Calculated properties

When an O atom (bonded to 4 Zn; 3.35 Å from the defect) at interstitial H (charge +1; as a hydroxyl; nearest metals Zn at 2.3 Å, Zn at 2.5 Å, Ga at 2.6 Å, Zn at 2.8 Å and Ga at 2.9 Å) in amorphous Ga-Zn oxide (Ga:Zn = 1:2) is calculated with LAK on r²SCAN geometries (remark: such values missed their lab check; a learned potential made the glass; includes a lasting rearrangement of the glass), the NQCC C_Q for ¹⁷O is 2.28 MHz.
When an O atom (bonded to 3 In and 1 Zn; 2.81 Å from the defect) at an O vacancy (charge +2; the missing O was bonded to 2 In and 2 Zn; nearest metals Zn at 2.0 Å, In at 2.2 Å, Zn at 2.3 Å, In at 2.4 Å and In at 3.6 Å) in amorphous oxide of In and Zn in the atomic ratio 2:1 is calculated with LAK on r²SCAN geometries (remark: such values missed their lab check; a learned potential made the glass; includes a lasting rearrangement of the glass), the NQCC C_Q for ¹⁷O is 3.09 MHz.
When an O atom (bonded to 2 In and 2 Zn; to 2 In and 1 Zn without the defect; 2.55 Å from the defect) at interstitial H (charge -1; as H on metal; nearest metals In at 1.8 Å, Zn at 1.9 Å, Zn at 2.1 Å, In at 2.9 Å and In at 2.9 Å) in amorphous oxide of In and Zn in the atomic ratio 1:2 is calculated with HSE06 on r²SCAN geometries (remark: such values missed their lab check; a learned potential made the glass; usually not the lowest form at this charge), the NQCC C_Q for ¹⁷O is 2.55 MHz.
When an O atom (bonded to 2 In and 1 Ga; 2.32 Å from the defect) at interstitial H (charge -1; as H on metal; nearest metals Ga at 1.7 Å, Zn at 1.7 Å, Ga at 2.4 Å, In at 2.9 Å and In at 2.9 Å) in amorphous In-Ga-Zn oxide (In:Ga:Zn = 3:2:1) is calculated with HSE06 on r²SCAN geometries (remark: such values missed their lab check; a learned potential made the glass; usually not the lowest form at this charge), the NQCC C_Q for ¹⁷O is 5.86 MHz.